At the rev-vdW-DF2 level, BiPOS2 (#129) shows a lowest optical phonon at the zone centre (negative if imaginary) of -350.2 cm⁻¹.
At the optPBE-vdW level, K2LiSb (#63) shows a lowest optical phonon at the zone centre (negative if imaginary) of 59.09 cm⁻¹.
At the rVV10 level, Nb5S2 (#139) shows a lowest optical phonon at the zone centre (negative if imaginary) of 55.44 cm⁻¹.
At the PBEsol level, CaB2O3F2 (#157) shows a lowest optical phonon at the zone centre (negative if imaginary) of 134.1 cm⁻¹, a mean electronic relative permittivity of 2.784, a long-wavelength refractive index (mean over directions) of 1.669 and a birefringence (extraordinary less ordinary index) of -0.016.